DFT results

- AuGa2AlAs2Te2 [P-4m2]: r²SCAN+rVV10 density 6.13 g/cm³, cohesive energy 3.43 eV/atom, states at Fermi level 0.003 per eV per atom